Simulation summary

With DD-RSH-CAM, we obtain for a Zr substitutional on Lu (ZrLu) in Ba3Lu4O9 (R3, rhombohedral) (site 3a: 0 0 0.3) (remark: further charges may be stable) an emission width at 300 K (hole capture at charge 0) of 0.55 eV.
Calculations on a Br substitutional on S (BrS) in arsenopyrite-type RuSbS with r2SCAN with HSE06 band edges yield an emission width at 300 K (hole capture at charge 0) of 0.24 eV.
With r2SCAN+rVV10 with HSE06 band edges, we obtain for a C substitutional on O (CO) in SI2O6 (C2/c, monoclinic) (8f site at (0.02, 0.36, 0.15)) (remark: further charges may be stable) an emission width at 300 K (electron capture at charge 0) of 0.47 eV.
Calculations on O vacancy in Ge3O4 (P42/mbc) (site 8g at 0.33 0.83 0.25) with r2SCAN with HSE06 band edges (remark: further charges may be stable) yield an emission width at 300 K (electron capture at charge +1) of 0.56 eV.
Calculations on Ba vacancy in Ba3NF3 (P21/m) (site 2e at 0.22 0.25 0.92) with r2SCAN with HSE06 band edges (remark: further charges may be stable) yield an emission width at 300 K (electron capture at charge -1) of 0.45 eV.
Calculations on a Se-on-Zn antisite (SeZn) in Zn4SeS3 (P-43m, cubic) with r2SCAN with HSE06 band edges yield an emission width at 300 K (hole capture at charge -1) of 0.60 eV.
Calculations on an As-on-Ga antisite (AsGa) in CuPt-ordered Ga2AsP (site 3a: 0 0 0) with r2SCAN with HSE06 band edges yield an emission width at 300 K (hole capture at charge 0) of 0.23 eV.
With HSE06, we obtain for interstitial Cu in alpha-AlF3 (R-3c) an emission width at 300 K (electron capture at charge +2) of 0.91 eV.
With r2SCAN+rVV10 with HSE06 band edges, we obtain for Co on Sn's site in La3CuSnSe7 (P63) an emission width at 300 K (electron capture at charge -1) of 0.29 eV.
Calculations on C on O's site in LaRhO3 (Pnma) (site 4c at 0.48 0.25 0.6) with r2SCAN with HSE06 band edges (remark: further charges may be stable) yield an emission width at 300 K (hole capture at charge 0) of 0.36 eV.
With r2SCAN with HSE06 band edges, we obtain for Zr on Sc's site in zircon-type ScPO4 (I41/amd) an emission width at 300 K (hole capture at charge 0) of 0.63 eV.
With r2SCAN with HSE06 band edges, we obtain for a B substitutional on Si (BSi) in anorthite (CaAl2Si2O8) (P-1, triclinic) (Wyck. 2i, x/a = 0.4, y/b = 0.76, z/c = 0.45) (remark: further charges may be stable) an emission width at 300 K (electron capture at charge 0) of 0.94 eV.
Calculations on Ni on Zr's site in 1T-ZrS2 (P-3m1) with HSE06 (remark: further charges may be stable) yield an emission width at 300 K (electron capture at charge -1) of 0.43 eV.
With r2SCAN with HSE06 band edges, we obtain for a Ga-site vacancy (VGa) in GaAl4P5 (Imm2, orthorhombic) (remark: further charges may be stable) an emission width at 300 K (electron capture at charge +3) of 0.31 eV.
Calculations on O vacancy in La2Ag2O2TeSe (P4mm) with r2SCAN with HSE06 band edges (remark: further charges may be stable) yield an emission width at 300 K (electron capture at charge +2) of 0.40 eV.
Calculations on a Co substitutional on Ga (CoGa) in Na8Ga2O7 (P21/c, monoclinic) (4e Wyckoff site, (x, y, z) = (0.19, 0.72, 0.15)) with r2SCAN with HSE06 band edges yield an emission width at 300 K (electron capture at charge +1) of 0.65 eV.